Simulation summary

Crystal	Space group	Case	lab value	Method	Remark	Result
Pd2Te	Pnma, #62	-	-	r2SCAN	-	calculated density 9.89 g/cm3; atomization energy per atom 3.80 eV per atom; Fermi-level density of states 0.49 per eV per atom
LaIrO4	P21/c	-	-	r2SCAN	-	V/N 13.8 A^3/atom
Mn3WO6	R-3, #148	-	-	r2SCAN+U	-	calculated density 6.18 g/cm3; energy relative to the most stable decomposition products 14 meV per atom
NiBe	Pm-3m	(210) surface, no spin	-	r2SCAN	-	electron work function 4.66 eV
HoY3	P6_3/mmc, #194	-	-	r2SCAN	4f moments left out	site magnetic moment (max.) 0.40 μB; saturation magnetic polarisation J_s 0.23 T; Fermi-level spin polarization magnitude 4 %; energy advantage of parallel spin alignment over the best alternative arrangement 7 meV per magnetic atom
LiAg4Sb	Cmmm, #65	V_Li[0] center	-	r2SCAN	-	total magnetic moment change ΔM upon vacancy formation 0.00 μB
TaMo3B2C2	Amm2, #38	-	-	r2SCAN	-	enthalpy of formation -0.47 eV per atom
Heusler ScCu2In	Fm-3m	(331) surface	-	r2SCAN	-	electron work function 3.73 eV
TaRu3	Pm-3m, #221	-	-	r2SCAN	-	magnetization M 0.00 μB/atom
Ho8Cr7TeO32	I222, #23	-	-	r2SCAN+U	4f levels left out	calculated electronic band gap 0.44 eV
V6Cr3Mn	P2_1/m, #11	-	-	r2SCAN	-	shear modulus of elasticity 72 GPa; elastic modulus 184 GPa
NbNi2B2	Pmmn, #59	(110) facet	-	r2SCAN	-	surface formation energy 2.30 J m⁻²
ScNiB2	Pnma, #62	-	-	r2SCAN	-	calculated density 5.06 g/cm3; energy relative to the most stable decomposition products 95 meV per atom; atomization energy per atom 5.90 eV per atom; Fermi-level density of states 0.44 per eV per atom
copper(I) azide (CuN3)	I4_1/amd, #141	-	CuN3 (I41/a): band gap = 4.17 eV	HSE06	-	calculated smallest valence-to-conduction band separation at the same k-point 2.04 eV
OsSbSe	P2_1/c, #14	-	-	HSE06	-	hole Fermi surface complexity factor (HSE06) 1.4; m_h* in the lightest direction (HSE06) 0.78 m₀; HSE06-calculated hole mass m_h along the highest-mass direction 2.69 m₀; HSE06 minimum direct VB1–VB2 splitting near the VBM 0.12 eV; assured HSE06 complexity factor for holes 1.1; assured DOS mass m_d* for holes from HSE06 1.07 m₀
Tm2Ni12As7	P-6, #174	-	-	r2SCAN	-	V/N 13.4 A^3/atom
Sr24PaV15O64	R3m	-	-	HSE06	-	calculated electronic band gap 4.02 eV
silicon diselenide (SiSe2)	P2_1/c, #14	(100) facet	-	r2SCAN+rVV10	-	ionisation energy 6.10 eV
Ta9VO25	I-4, #82	Zr_Ta center	-	the study of a defect (r2SCAN, against HSE06's band edges)	-	impurity formation energy for a Fermi level at the center of the band gap 0.85 eV
Hf12Ti36C25	P-31m	no spin	-	r2SCAN	-	V/N 13.9 A^3/atom
K2PdS2	Immm, #71	-	-	r2SCAN+rVV10	-	V/N 23.6 A^3/atom
YTi53C27N27	P1, #1	-	-	r2SCAN	-	enthalpy of formation -1.48 eV per atom
RbGe3As3	Pnma, #62	-	-	HSE06	-	calculated smallest valence-to-conduction band separation at the same k-point 1.52 eV; bandgap calculated with spin–orbit coupling (SOC) 1.47 eV
Ti3ReRh2	P4/mmm	-	-	r2SCAN	-	magnetization M 0.00 μB/atom
AgHg2BS4	I-42m, #121	-	-	r2SCAN	-	enthalpy of formation -0.27 eV per atom
U3Co2Si7	Cmmm, #65	(131) facet	-	r2SCAN	-	surface formation energy 1.56 J m⁻²
Sr2PbO4	Pbam	-	-	DD-RSH-CAM with spin-orbit coupling	-	calculated DD-RSH-CAM E_g(min. direct) − E_g(fundamental) 0.26 eV
quartz-type BAsO4	P3121	-	-	r2SCAN	-	enthalpy of formation -1.79 eV per atom
YZr4N4	C2/m	-	-	r2SCAN+rVV10	-	shear modulus of elasticity 121 GPa; elastic modulus 303 GPa
Ca2Mg2As3	C2/m, #12	-	-	r2SCAN	-	calculated density 3.54 g/cm3; energy relative to the most stable decomposition products 45 meV per atom; atomization energy per atom 3.45 eV per atom
CaHgCd2	Cmcm, #63	(010) facet	-	r2SCAN	-	electron work function 3.75 eV
μ-Nb6Fe7	R-3m, #166	(10-14) facet	-	r2SCAN	-	electron work function 3.93 eV